DFT results

crystal & space group & case & theory & result \\
\hline
SrLaNi8B2 & P6/mmm & - & r2SCAN & bulk modulus B_0 149 GPa \\
lanthanum yttrium silver oxide La7YAg8O16 & R-3m, no. 166 & - & B3LYP & heat of formation -2.5 eV atom⁻¹ \\
LaAsTe & Pnma, no. 62 & - & evGW0 & calculated energy band gap 0.6 eV \\
rubidium silver antimonide RbAg3Sb2 & C2/m, no. 12 & (20-1) face & r2SCAN & WF 3.9 eV \\